| Crystal | Space group | Case | Method | Remark | Result |
|---|---|---|---|---|---|
| GaS | - | sheet | r²SCAN+D3(BJ) | - | electron affinity 3.75 eV |
| Co1 F6 Fe1 Na2 | C2/m | - | PBE | - | volume 12.1 A^3/atom |
| ordered Cd₀.₅Zn₀.₅O | P3m1 | Mn atom occupying a Zn lattice site (site 2 of 3), site fraction 1/9 | PBE | doubtful: the moment doesn't fit the electron count, so bands are partly filled on this k-mesh | total spin moment per cell 4.875 μ_B; highest spin magnetic moment among all atomic sites 3.736 μ_B |
| ordered Sn₀.₅Si₀.₅O₂ | Cmmm | (010)-oriented surface, 9.7 Å thick layer | SevenNet-0 (machine-learned potential) | - | E_surf 1.14 J/m^2 |
| TiSiN2O | Cc | - | PBEsol | doubtful | CBM effective mass 4.53 mₑ |
| O8 Sn1 Zr3 | R3̄ | - | PBEsol | doubtful: the cell and its end members may not have kept one structure | ΔH_mix relative to SnO₂ (Pa3̄) and ZrO₂ (Pa3̄) 90.16 meV per atom |
| ordered W₀.₇₅Mo₀.₂₅Si₂ | Pmmm | neutral vacancy on the W sublattice (site 1 of 2), 24-atom cell, μ_i = μ_i(pure element) | PBE | - | defect formation energy 3.18 eV |
| GeBiSbTe4 | R3m | - | LDA | - | bulk modulus 42 GPa |